Simulation summary

We ran RPBE//rev-vdW-DF2 on the decomposition of surface-bound CH3CH(CH3)OH to surface-bound CH3CH(CH2)OH and H on Ru(0001) with 5.9 coadsorbed Cl atoms per nm² (in-plane cell area 1.02 nm²) and found that its E_TS − E_IS, with the adsorbed reactant as initial state is 1.06 eV and its TS energy shift, covered minus clean surface, gas-referenced is 0.29 eV.
We ran DFT-r2SCAN on an O atom (bonded to 3 Ga; 2.57 Å from the defect) at interstitial H (charge -1; as H on metal; nearest metals Ga at 1.6 Å, Ga at 2.0 Å, Ga at 2.5 Å, Ga at 3.1 Å and Zn at 3.4 Å) in amorphous Ga-Zn mixed oxide with a molar Ga-to-Zn ratio of 2:1 (remark: not checked against measurements; a learned potential made the glass; usually not the lowest form at this charge; without the cell's charged background, about 0.2 eV higher per unit of positive charge; with the core hole its sign may differ) and found that its initial-state O 1s core-level shift (CLS) from the mean O binding energy in the defect-free film is 0.61 eV and its O 1s binding energy shift in the initial-state approximation, relative to the same atom without the defect is -0.07 eV.